First-principles data

## InAl2P3 (space group P3m1)
GGA-PBEsol results
bulk modulus K: 80 GPa